Simulation summary

gaseous OsMe3 (name: trimethylosmium) was studied in CCSD(T)//ωB97X-D3(BJ) (remark: not checked against measurements), where its vertical ionization energy equals 7.28 eV, its adiabatic ionization energy equals 7.18 eV, its vertical electron affinity equals 0.90 eV, its adiabatic electron affinity equals 0.98 eV and its anion vertical detachment energy equals 0.95 eV.